Computed values

Compound, Symmetry, Theory, Magnetic moment [μB per atom]
Mg7Be16N15, P-1, SCAN, 0.0